| compound | case | theory | remark | initial-state Zn 1s core-level binding energy shift relative to the Zn average in the defect-free film [eV] | Zn 1s binding energy shift in the initial-state approximation, relative to the same atom without the defect [eV] |
|---|---|---|---|---|---|
| amorphous In-Zn-O with In:Zn = 1:5 | Zn atom (bonded to 4 O; 3.54 Å from the defect) at interstitial H (charge -1; as H on metal; nearest metals Zn at 1.6 Å, Zn at 1.7 Å, Zn at 2.9 Å, Zn at 3.2 Å and Zn at 3.2 Å) | DFT (r2SCAN) | not checked against measurements; a learned potential made the glass; usually not the lowest form at this charge; includes a lasting rearrangement of the glass; without the cell's charged background, about 0.2 eV higher per unit of positive charge; with the core hole its sign may differ | -0.50 | 0.08 |